At the r2SCAN meta-GGA level, the point defect Pb_Zn in wurtzite ZnTe (sublattice concentration 1/18) shows an a-axis lattice constant of 4.353 angstrom, a cell parameter along the c axis of 7.185 angstrom, a mean dopant-site bond length (CN = 4) of 3.050 angstrom and a per-atom volume change ΔV/V_0 of 3.089 %.